Simulation summary

Within r2SCAN+rVV10, IBrCl in #14 is found to have a net magnetization of 0.00 Bohr magnetons per atom. Within r2SCAN+rVV10, Ca₃Ru(CN)₄ in #1 is found to have a volume of 15.3 Å³/atom. Within PBEsol, fully quasi-harmonic, DyPaN₂ in #166 is found to have a full-QHA αV/3 at room temperature (PBEsol) of 6.5 ppm/°C. Measurements on TaTe2 (C2/m) find a density of 9.16 g/cm³ (monoclinic). 1T'-TaTe2 in C2/m was studied in r2SCAN+rVV10, where its density equals 9.04 g/cc, its decomposition energy (negative if stable) equals -41 meV/atom, its atomisation energy per atom equals 4.88 eV per atom and its density of states at the Fermi energy equals 0.34 per eV per atom. Within r2SCAN, InSnF₃ in #14 is found to have a formation energy of -2.15 eV per atom. In experiments on SnSO4 (orthorhombic, Pnma), the density is 4.15 g/cm³ (298 K). tin(II) sulfate (SnSO₄) in #11 was studied in r2SCAN+rVV10, where its density equals 4.09 g/cc, its decomposition energy (negative if stable) equals 65 meV/atom and its atomisation energy per atom equals 4.49 eV per atom. Within r2SCAN, ScGeB in #109 is found to have a net magnetization of 0.00 Bohr magnetons per atom. Within HSE06, KCdAs in #129 is found to have a calculated min. direct gap of 0.83 eV. Within r2SCAN, SrNiIn₂ in #63 is found to have a solar absorptance of a flat surface of 42 %, a Q_LSP (−ε′/ε″) at 633 nm of 0.03, a R at 633 nm of 47 %, a daylight transmittance at a film thickness of 10 nm of 31 %, a reflectance difference between polarizations at 633 nm of 18 points and an intermediate principal plasma energy normalized to the largest of 0.83. Within r2SCAN, WBeP2 in R3m is found to have a density of 7.16 g/cc, a decomposition energy (negative if stable) of 160 meV/atom and an atomisation energy per atom of 4.87 eV per atom. Rb3Lu(PO4)2 in P-3m1 was studied in r2SCAN, where its high-frequency relative permittivity equals 2.67, its frequency of the softest optical mode at the Brillouin-zone center equals -23 cm⁻¹ and its highest Γ-point phonon frequency including LO–TO splitting equals 1162 cm⁻¹. Within r2SCAN, smithsonite (zinc(II) carbonate) is found to have a hole effective mass in the heaviest direction of 3.59 m_0, a separation ΔE between the top valence band and the next lower band at the hole band edge of 0.95 eV, a minimum direct CB1–CB2 splitting near the CBM of 0.18 eV and a smallest separation ΔE_min to the next band for near-edge hole states of 0.37 eV. K₂NaCu₃As₂ in #160 (gap: HSE06, wavelength: 589, thickness: 500) was studied in r2SCAN with independent particles and HSE06's gap, at long wavelengths, where its zero-frequency IPA refractive index n(0) equals 2.81 and its static birefringence Δn (IPA) equals 0.262. Within anisotropic Eliashberg theory in r2SCAN, TbSc₄S₅ in #166 is found to have an anisotropic Eliashberg Tc (r2SCAN) of 0.9 K. ThRu₂P₂ in #139 was studied in linear response in PBEsol, where its λep equals 0.40. KF3 in I4/mcm (temperature: 300) was studied in PET-OMAD, anharmonic (SCPH) (on a structure that the potential relaxed and DFT didn't), where its lowest static phonon frequency in the supercell at room temperature (SCPH, machine-learned potential) equals 21 cm⁻¹, its lowest cell-doubling ω_static (SCPH, 300 K, MLIP) equals 28 cm⁻¹, its anharmonicity measure σ^A at room temperature (SCPH, MLIP) equals 0.37, its vibrational contribution to the free energy at room temperature by SCPH with a machine-learned force field (MLFF) equals -16.8 meV/atom and its temperature above which the structure is dynamically stable by SCPH with a machine-learning interatomic potential equals 0.0 K.